crystal  symmetry  method  elastic constant C44 [GPa]  Poisson's ratio (Hill average)  longitudinal speed of sound in a polycrystal [km/s]  transverse speed of sound in a polycrystal [km/s]  elastic Debye temperature [K]
rhombohedral HgCdSTe  R3m  r²SCAN  11.36  0.365  3.158  1.454  156.0